Q: What does PBEsol give for Ba2NiO2F2 (I4/mmm)?
A: The energy of formation is -2.54 eV/atom.

Q: What does r2SCAN give for Hg$_2$Zn$_5$O$_7$ (I$\bar{4}$m2)?
A: The lowest optical phonon at the zone centre (negative if imaginary) is -39.52 cm⁻¹.

Task: estimate the HSE06 result for TaNbB4 (Immm).
Answer: calculated band gap 0.00 eV

Q: What does optPBE-vdW give for Ba$_2$Zn$_7$Ge (P$\bar{4}$m2) (using the Ba$_2$Zn$_7$Cd cell parameters)?
A: The density of states within about 0.2 eV of the Fermi level is 0.707 states/eV per atom.

Task: estimate the HSE06 result for Na2PbHfSe4 (P2/m).
Answer: calculated smallest direct gap 1.162 eV

Q: What does r2SCAN give for Mg$_5$Ni$_3$O$_8$ (R$\bar{3}$m) (two-up, one-down spin sequence)?
A: The net moment is 0.12 μB/atom.

Q: What does r2SCAN give for YPd$_5$Se (P4/mmm) (under uniaxial strain of -1.5% in the [001] direction)?
A: The reflectance at 589 nm is 50.84 %, the refractive index at 589 nm is 2.784, the extinction coefficient at 589 nm is 2.887, the refractive index at 193 nm is 1.266 and the extinction coefficient at 193 nm is 1.727.

Task: estimate the rVV10 result for C8H8BrNTe2 (P21).
Answer: energy of formation 0.04 eV/atom

Q: What does SevenNet-l3i5 (machine-learned potential) give for Mg$_6$SiGe$_3$ (Imma)?
A: The transverse speed of sound in a polycrystal is 1.973 km/s and the elastic Debye temperature is 244.6 K.

Q: What does rVV10 give for HfMoSe₃Te (P3m1)?
A: The volume is 24.6 Å³/atom.

Q: What does MACE-MPA-0 (machine-learned potential) give for YZr$_2$Al$_4$ (I4/mmm) (remark: without LO-TO splitting)?
A: The top optical phonon is 275 cm-1.

Task: estimate the SevenNet-l3i5 (machine-learned potential) result for 6H-zinc sulfide (under uniaxial strain of -3% in the [11$\bar{2}$0] direction).
Answer: energy relative to the unstrained cell 4.792 meV/atom and uniaxial stress, positive in tension -2.529 GPa

Q: What does r2SCAN give for cadmium hexafluorozirconate (R$\bar{3}$) (remark: doubtful: the cell is unstable against strain in DFT)?
A: The bulk modulus is 5 GPa.

Q: What does r²SCAN+D3(BJ) give for NbW3S4Se4 (Imm2)?
A: The longest distance from Nb to its first shell of neighbours is 2.563 Å.

Task: estimate the HLE17 result for Be$_2$SnGePAs$_3$ (P1).
Answer: calculated smallest direct gap 1.528 eV

Task: estimate the PBEsol result for Ir$_8$Ge (I4/mmm) ((110) biaxial strain, ε$_∥$ = +3%, ε$_⊥$ = 0).
Answer: density of states within about 0.2 eV of the Fermi level 1.227 states/eV per atom, energy relative to the unstrained cell 51.97 meV/atom and mean in-plane stress, positive in tension 18.20 GPa